DFT results

Q: What does HSE06 give for a Tm₂OS₂(001) slab (space group P2₁/c) (S-terminated, with S and O beneath, from the bulk band edges) (remark: 4f levels left out)?
A: The electron affinity is 3.18 eV.